First-principles data

Within r²SCAN on r²SCAN+rVV10 geometries, a free-standing (101) film of 5 cation layers cut from tetragonal (P42/nmc) ZrO2 (indexed on a 3.6 × 3.6 × 5.2 Å cell, with 6 H2O taken up on each face per 45 Å² cell) (remark: not checked against measurements) is found to have a total energy referenced to the bulk monoclinic (P21/c) crystal and isolated H2O molecules at T = 0 K of -152.4 meV per cation and an energy of the parent bulk crystal relative to the bulk monoclinic (P21/c) phase of 79.8 meV per cation.

a free-standing (010) slab of monoclinic (P21/c) Hf0.5Zr0.5O2 with 6 cation layers (Hf/Zr alternating plane by plane, after adsorption of 4 H2O per side per 27 Å² cell) was studied in one-shot HSE06 on r²SCAN+rVV10 orbitals and geometries (remark: not checked against measurements), where its total energy referenced to the bulk monoclinic (P21/c) crystal and isolated H2O molecules at T = 0 K equals -205.9 meV per cation.